Simulation summary

compound; space group; system; theory; volume [Å³/atom]
Ta2NS; Amm2; +1.2% uniaxial strain along [010]; PET-OMAD-S (machine-learned potential); 13.9